Calculated properties

compound, symmetry, case, functional, remark, result
K2Li3Br5, C2/m, "neutral F interstitial, 30-atom cell", PBEsol+D3(BJ), -, net spin moment of the cell 1 μB; largest spin moment on one atom 0.284 μB
Pt2Ag3, R-3m, "(10-11) surface, 9.6 Å film", hybrid DFT (HSE06), -, density of states within about 0.2 eV of the Fermi level 0.338 states/eV per atom
MgZnCo4S8, "F-43m, cubic", "neutral Cu interstitial, 28-atom supercell", DFT (PBEsol), doubtful, net spin moment of the cell 0.194 μB; largest spin moment on one atom 0.045 μB
Be2Zn3SSe4, I-4m2, "P substituting for S, 1 in 5", hybrid DFT (HSE06), -, substitution energy 2.65 eV
potassium manganese chloride, "P-1, triclinic", "neutral Cl vacancy (site 3 of 3), 30-atom simulation cell, with respect to the elemental phases", PET-OMat-S (machine-learned potential), -, formation energy 3.45 eV
(100) MnGe2 surface, "I4/mcm, tetragonal", 11.7-Å-thick slab, PBEsol+DMFT, -, largest lasting moment of a d shell in the paramagnet 3.298 μB; largest instantaneous moment of a d shell 3.496 μB
TiMnGaC, "P63mc, hexagonal", -, DFT (r2SCAN), -, density of states within about 0.4 eV of the Fermi level 0.567 states/eV per atom; spin polarisation near the Fermi level 16.97 %
(110) V2Ir3Zn surface, "P4/mmm, tetragonal", 7.9-Å-thick slab, DFT (r2SCAN), -, density of states within about 0.2 eV of the Fermi level 0.958 states/eV per atom